r2SCAN+rVV10 run on Mn_5 on fully CH3-terminated Si(111) (one CH3 on each top Si atom), most favorable adsorption geometry found, cluster unreacted with the surface (remark: this method missed its lab check; may include a change of the surface itself; includes a change of depth between the clusters; rests on an intact structure that is metastable against reacting with the surface; its magnetic state differs between methods) finished: ΔE of fission into supported clusters of size 3 and 2 = 1.63 eV